DFT results

clean P-terminated Si(001)-2×1, neutral Sb atom on Si's site, in-plane supercell area of 2.36 nm² | HSE06-D3(BJ)//r2SCAN+rVV10 (remark: r2SCAN+rVV10 missed its lab check; a carrier lies partly on the slab's underside; a state is metallic, and so sensitive to the k-mesh; includes a rearrangement of the surface; its electronic state is in doubt) | segregation energy from the ninth atomic layer to the third atomic layer (under a dimer row) (negative if favourable) 0.08 eV